Computed values

* an SnS-type monolayer of Pb2STe (Pb and S above, Pb and Te below), relaxed from a polar start: r2SCAN (remark: not checked against measurements) lattice parameter (armchair) 4.645 angstrom, unit-cell length along the zig-zag direction 4.418 angstrom, separation of the two outermost atomic planes 2.97 angstrom, metal off-centring along the armchair axis 0.312 angstrom, in-plane polarization P_2D 193 pC/m, voltage of the top-side vacuum with respect to the bottom-side vacuum 0.237 V